## C vacancy close to the SiO2/4H-SiC interface, SiO2 covering both polar faces of the 4H-SiC, depth 5.8 Å in 4H-SiC from interface 2, C-face (000-1) 4H-SiC/SiO2, 4-fold Si-coordinated site
HSE06 hybrid DFT results
remark: one site in one model; this method missed its lab check
isotropic Si-29 hyperfine coupling constant of the atom with the largest spin density, charge state -1: -329.6 MHz